First-principles data

Within r2SCAN+rVV10 shifted to the HSE06 gap, monoclinic Br6K2NaNp (space group P21/c, No. 14) is found to have a n∞ of 1.71, an ion-clamped dielectric constant of 2.91, a 589 nm refractive index of 1.73, a static electronic birefringence of 0.019, a birefringence at 589 nm of 0.022 and a νd of 38.

AlBr3·6H2O (space group R-3c) was studied in r2SCAN+rVV10 shifted to the HSE06 gap, where its n∞ equals 1.61, its ion-clamped dielectric constant equals 2.61, its 589 nm refractive index equals 1.63, its static electronic birefringence equals 0.066, its birefringence at 589 nm equals 0.069 and its νd equals 47. As measured, AlBr3·6H2O (R-3c) has a refractive index of 1.605 (at 589 nm, in the basal plane).

cubic ordered Mg0.25Cd0.75O (space group P-43m, No. 215) was studied in r2SCAN shifted to the HSE06 gap, where its n∞ equals 2.05, its ion-clamped dielectric constant equals 4.19, its 589 nm refractive index equals 2.30, its direct absorption edge (α = 1 μm⁻¹) equals 1.84 eV, its calculated E_onset − Eg equals 0.01 eV and its direct absorption edge (α = 10 μm⁻¹) equals 2.40 eV.

ZnGa2Br8 (space group C2/m) was studied in r2SCAN+rVV10 shifted to the HSE06 gap, where its n∞ equals 1.91, its ion-clamped dielectric constant equals 3.65, its 589 nm refractive index equals 1.96, its static electronic birefringence equals 0.082, its birefringence at 589 nm equals 0.091 and its νd equals 26.

Within r2SCAN+U+rVV10 shifted to the HSE06 gap, monoclinic Br6CrGe2 (space group C2/m, No. 12) is found to have a n∞ of 2.15, an ion-clamped dielectric constant of 4.64, a 589 nm refractive index of 2.23, a static electronic birefringence of 0.119, a birefringence at 589 nm of 0.141 and a direct absorption edge (α = 1 μm⁻¹) of 3.60 eV.

Within r2SCAN+U shifted to the HSE06 gap, La5FeRe3O16 (space group P-1) is found to have a n∞ of 2.43, an ion-clamped dielectric constant of 5.92, a 589 nm refractive index of 2.69, a static electronic birefringence of 0.217, a birefringence at 589 nm of 0.805 and a direct absorption edge (α = 1 μm⁻¹) of 1.60 eV.

Within r2SCAN shifted to the HSE06 gap, monoclinic BaCa2F8 (space group C2/m, No. 12) is found to have a n∞ of 1.62, an ion-clamped dielectric constant of 2.63, a 589 nm refractive index of 1.72, a static electronic birefringence of 0.382, a birefringence at 589 nm of 0.557 and a νd of 5.2.

Within r2SCAN shifted to the HSE06 gap, monoclinic CaF5Ga (space group C2/c, No. 15) is found to have a n∞ of 1.41, an ion-clamped dielectric constant of 1.99, a 589 nm refractive index of 1.42, a static electronic birefringence of 0.007, a birefringence at 589 nm of 0.007 and a νd of 100.

orthorhombic BaGeMnS4 (space group Fdd2, No. 43) was studied in r2SCAN+rVV10 shifted to the HSE06 gap, where its n∞ equals 2.19, its ion-clamped dielectric constant equals 4.77, its 589 nm refractive index equals 2.27, its static electronic birefringence equals 0.112, its birefringence at 589 nm equals 0.134 and its νd equals 18.

RbCaYBr6 (space group P-31c) was studied in r2SCAN+rVV10 shifted to the HSE06 gap, where its n∞ equals 1.72, its ion-clamped dielectric constant equals 2.95, its 589 nm refractive index equals 1.75, its static electronic birefringence equals 0.008, its birefringence at 589 nm equals 0.008 and its νd equals 33.

Within r2SCAN+rVV10 shifted to the HSE06 gap, orthorhombic AgCs2MnS4 (space group Fddd, No. 70) is found to have a n∞ of 2.57, an ion-clamped dielectric constant of 6.59, a 589 nm refractive index of 2.74, a static electronic birefringence of 0.325, a birefringence at 589 nm of 0.928 and a direct absorption edge (α = 1 μm⁻¹) of 1.08 eV.

C5H7ClN2NiO4 (space group Pna21) was studied in r2SCAN+rVV10 shifted to the HSE06 gap, where its n∞ equals 1.72, its ion-clamped dielectric constant equals 2.95, its 589 nm refractive index equals 1.76, its static electronic birefringence equals 0.163, its birefringence at 589 nm equals 0.175 and its νd equals 24.

Within r2SCAN shifted to the HSE06 gap, monoclinic Mg5N5Np (space group C2/m, No. 12) is found to have a n∞ of 2.82, an ion-clamped dielectric constant of 7.93, a 589 nm refractive index of 2.67, a static electronic birefringence of 0.225, a birefringence at 589 nm of 0.372 and a direct absorption edge (α = 1 μm⁻¹) of 1.37 eV.

orthorhombic K2O2 (space group Cmce, No. 64) was studied in r2SCAN shifted to the HSE06 gap, where its n∞ equals 1.57, its ion-clamped dielectric constant equals 2.45, its 589 nm refractive index equals 1.59, its static electronic birefringence equals 0.106, its birefringence at 589 nm equals 0.116 and its νd equals 37.

Within r2SCAN+rVV10 shifted to the HSE06 gap, monoclinic C10H8Br2Fe (space group P21, No. 4) is found to have a n∞ of 1.82, an ion-clamped dielectric constant of 3.32, a 589 nm refractive index of 1.85, a static electronic birefringence of 0.125, a birefringence at 589 nm of 0.141 and a νd of 37.

rhombohedral B2BaO6Pt (space group R-3, No. 148) was studied in r2SCAN shifted to the HSE06 gap, where its n∞ equals 1.97, its ion-clamped dielectric constant equals 3.90, its 589 nm refractive index equals 2.03, its static electronic birefringence equals 0.175, its birefringence at 589 nm equals 0.208 and its νd equals 22.

Within r2SCAN+U shifted to the HSE06 gap, Li5FeSi2O8 (space group C2) is found to have a n∞ of 1.66, an ion-clamped dielectric constant of 2.76, a 589 nm refractive index of 1.69, a static electronic birefringence of 0.034, a birefringence at 589 nm of 0.039 and a νd of 33.

Within r2SCAN+rVV10 shifted to the HSE06 gap, TlPuH2Br8 (space group P-1) is found to have a n∞ of 2.20, an ion-clamped dielectric constant of 4.85, a 589 nm refractive index of 1.98, a static electronic birefringence of 0.197, a birefringence at 589 nm of 0.249 and a direct absorption edge (α = 1 μm⁻¹) of 1.27 eV.

Within r2SCAN shifted to the HSE06 gap, BaCO3 (space group R3m) is found to have a n∞ of 1.67, an ion-clamped dielectric constant of 2.78, a 589 nm refractive index of 1.68, a static electronic birefringence of 0.156, a birefringence at 589 nm of 0.164 and a νd of 62. Experimentally, BaCO3 (aragonite type, Pnma) has a refractive index of 1.62 (average over the principal directions). Experimentally, BaCO3 (witherite, Pnma) has a size of the birefringence of 0.148 (at 589 nm, gamma minus alpha).

Within r2SCAN+rVV10 shifted to the HSE06 gap, rhombohedral BrSbSrZn (space group R-3m, No. 166) is found to have a n∞ of 2.78, an ion-clamped dielectric constant of 7.72, a 589 nm refractive index of 3.03, a static electronic birefringence of 0.284, a birefringence at 589 nm of 0.255 and a direct absorption edge (α = 1 μm⁻¹) of 1.48 eV.

orthorhombic CdLuRbSe3 (space group Cmcm, No. 63) was studied in r2SCAN+rVV10 shifted to the HSE06 gap, where its n∞ equals 2.34, its ion-clamped dielectric constant equals 5.45, its 589 nm refractive index equals 2.48, its static electronic birefringence equals 0.139, its birefringence at 589 nm equals 0.177 and its νd equals 12.

triclinic Cr2O5 (space group P-1, No. 2) was studied in r2SCAN+U+rVV10 shifted to the HSE06 gap, where its n∞ equals 2.31, its ion-clamped dielectric constant equals 5.34, its 589 nm refractive index equals 2.53, its static electronic birefringence equals 0.232, its birefringence at 589 nm equals 0.281 and its direct absorption edge (α = 1 μm⁻¹) equals 2.40 eV.

tetragonal AgF5Rb4 (space group I4, No. 79) was studied in r2SCAN shifted to the HSE06 gap, where its n∞ equals 1.49, its ion-clamped dielectric constant equals 2.22, its 589 nm refractive index equals 1.50, its static electronic birefringence equals 0.003, its birefringence at 589 nm equals 0.004 and its νd equals 71.

Within r2SCAN shifted to the HSE06 gap, rhombohedral Al2O3 (space group R3m, No. 160) is found to have a n∞ of 1.71, an ion-clamped dielectric constant of 2.92, a 589 nm refractive index of 1.72, a static electronic birefringence of 0.046, a birefringence at 589 nm of 0.046 and a νd of 77. Measurements on Al2O3 (corundum, R-3c) find a size of the birefringence of 0.008 (single crystal, visible). Measurements on Al2O3 (phase not stated) find an electronic permittivity of 3.1 (from n squared). Measurements on Al2O3 (sapphire, R-3c) find a refractive index of 1.769 (at 589.3 nm, 293 K).